DFT results

We ran rev-vdW-DF2 on adsorbed O2 on N/Ti-terminated TiN(100) and found that its shortest bond from adsorbate O to surface Ti is 1.93 Å and its O-O bond length within the adsorbate is 1.42 Å.
When RuO4 adsorbed on the clean anatase TiO2(101) surface (associative (non-dissociative) adsorption at 0.86 nm⁻²) is calculated with r²SCAN+rVV10, the shortest bond from adsorbate O to surface Ti is 2.45 Å and the largest change in Ru-O bond length on adsorption is 0.016 Å.
We ran r²SCAN+rVV10 on iPrOH adsorbed on bare Ti(0001) (associative (non-dissociative) adsorption at 0.84 nm⁻²) (remark: the slab's magnetism is unchecked; the slab's magnetism is probably much exaggerated; at best metastable, as a reacted form is lower in r2SCAN+rVV10) and found that its shortest bond from adsorbate O to surface Ti is 2.29 Å, its largest change in C-O bond length on adsorption is 0.061 Å, its largest change in O-H bond length on adsorption is 0.016 Å and its largest change in C-C bond length on adsorption is -0.012 Å.
We ran optB88-vdW on HCHO adsorbed on bare C54-TiSi2(001) (coverage 0.64 per nm², intact) (remark: the thin slab distorts; the surface is metastable, as it has a lower form) and found that its shortest bond from adsorbate O to surface Ti is 2.21 Å.